DFT results

plumbic bromide (space group C2/c), at 8 GPa by rVV10 → volume 26.6 Å³ per atom